First-principles data

Compound & Symmetry & Case & Method & Remark & Result \\
\hline
Ti₂PbN & R3̄m & - & DFT-PBEsol & - & volume 15 Å³ per atom \\
barium gold copper arsenide (Ba$_2$AuCuAs$_2$) & P-6m2 & (11-20) face, 6.6 Å thin film & vdW-DF-C09 & - & valence band maximum below the vacuum level 3.2 eV \\
ordered Mg$_{0.2}$Cd$_{0.8}$S$_{0.6}$Te$_{0.4}$ & I-4m2 & - & DFT-HSE06 & - & volume 29 Å³ per atom \\
SrYPd2 & Pm & - & revTPSS & - & calculated bandgap energy 0.0 eV \\
indium gallium aluminum antimonide (InGa$_3$Al$_3$Sb$_7$) & P1 & point defect $\mathrm{V_{Sb}}$[0] (site 5 of 7), 28-atom simulation cell & DFT-HSE06 & doubtful: a missing or small moment may come from starting with too little spin, or none & calculated occupied-unoccupied gap 0.000 eV; total magnetization of the cell 0.000 Bohr magnetons; largest on-site spin moment 0.000 Bohr magnetons \\
Zr$_3$Se$_4$Te$_2$ & - & point defect $\mathrm{V_{Se}}$[0] (site 1 of 2) in a sheet, 27-atom simulation cell & DFT-r2SCAN & - & E$_{vac}$ − E$_F$ 4.8 eV \\
Mg$_3$RhCu$_2$ intermetallic & P4/mmm & (110) face, 8.9 Å thin film & r2SCAN+SOC & doubtful & N(E) within ~0.2 eV of E$_F$ 0.606 states/eV per atom \\
ordered Al$_{0.5}$Ga$_{0.5}$ & R-3m & point defect $\mathrm{H_{i}}$[0], biaxial ε$_∥$ = -1.5% in (0001) ({111} in cubic indices), 32 atoms/cell & DFT (LDA) & - & N(E) within ~0.4 eV of E$_F$ 0.387 states/eV per atom \\
FeRh2Ge & - & (100) film, about 8 Å thick (on the ordered crystal's own axes), with Co for the outermost Fe & DFT-HSE06 & - & magnetic moment per atom 1.0 Bohr magnetons per atom \\
LaPtAuSi2 & P4/nmm & - & DFT-PBEsol & - & N(E) within ~0.2 eV of E$_F$ 0.313 states/eV per atom; Hill-averaged shear modulus G$_H$ 64.97 GPa; polycrystalline Young's modulus (Hill) 169.3 GPa; elastic tensor component C$_{11}$ 230.6 GPa; elastic tensor component C$_{12}$ 80.63 GPa; elastic tensor component C$_{13}$ 110.3 GPa \\
magnesium vanadium oxide (MgVO$_3$) & Cmcm & point defect $\mathrm{Al_{Mg}}$, site fraction 1/6 & DFT-r2SCAN & - & energy of substitution 0.6 eV \\
TaCo$_3$Al$_2$ intermetallic & P4/mmm & - & WC & - & N(E) within ~0.4 eV of E$_F$ 0.576 states/eV per atom \\